Calculated properties

Crystal & Symmetry & System & Functional & Remark & E$_{form}$ [eV] \\
\hline
V$_{3}$C & #59 & neutral C-site vacancy, 32-atom cell, C-rich & r²SCAN+D3(BJ)-ATM & doubtful: it includes the strain energy of another functional's geometry & 2.3 \\
BaCaCu2Si2 & P-3m1 & neutral Si-on-Cu antisite, 24-atom cell, from the pure elements & r2SCAN & doubtful: it includes the strain energy of another functional's geometry & -1.0 \\
TaNb14Mo & P4/mmm & neutral Nb vacancy (site 5 of 5), 32-atom cell, from the pure elements & SevenNet-0 (machine-learned potential) & - & 2.7 \\
Ag$_{3}$Te & #221 & neutral Te-site vacancy, 32-atom cell, Ag-rich & OFR2 & doubtful: it includes the strain energy of another functional's geometry & 1.5 \\